Simulation summary

We ran r²SCAN+rVV10 on the band of the antisymmetric deformation of CH3 bonded to Si (6 modes per cell) at the reacting site after the step O-H* + SiMe3(NMe2) → O-SiMe3* + HNMe2 on a-Al2O3 with 7.2 surface OH sites per nm² (1.1 nm² cell) (remark: not checked against measurements; one small patch, and a learned potential made the glass; the product may have lower forms) and found that its absolute IR intensity A per cell (E-field perpendicular to the surface) is 2.0 km/mol. We ran rev-vdW-DF2 on the band of the O-H stretch of OH bonded to Ru and Si (one mode per cell) at the reacting site after the step O-H* + RuCp2 → O-Ru(C5H5)* + CpH on hydroxylated (101) face of α-cristobalite SiO2 with 4.9 OH nm⁻² present as single silanols (1.6 nm² cell) (remark: not checked against measurements; the product may have lower forms) and found that its absolute IR intensity A per cell (E-field perpendicular to the surface) is 6.4 km/mol. We ran PBEsol on the band of the bend of SiH bonded to three Si (the higher in wavenumber of 2 such; one mode per cell) at the reacting site before the step SiH3CH3(g) → SiH2CH3* + H* (at two bonded surface atoms (bare Si and bare Si)) on otherwise H-passivated (110) surface of Si (1.3 nm² cell) (remark: not checked against measurements; rough, from few k-points) and found that its in-plane infrared intensity I_x + I_y per cell is 480 km/mol. When the band of the O-H stretch of OH bonded to two In (one mode per cell) at the reacting site before the step O-H* + SiMe3(NMe2) → O-SiMe3* + HNMe2 on hydroxylated bixbyite-type In2O3(111) (3.4 bridging OH nm⁻²) (1.8 nm² cell) is calculated with r²SCAN+rVV10 (remark: not checked against measurements), the absolute IR intensity A per cell (E-field perpendicular to the surface) is 11 km/mol.